First-principles data

BiI3-type VBr3 by HSE06 -> calculated energy band gap 2.48 eV
TlRu3Te3 (P6_3/m) by r²SCAN+rVV10 -> calculated density 8.83 g/cm³, E_coh 4.35 eV atom⁻¹, density of states at the Fermi energy 0.79 per eV per atom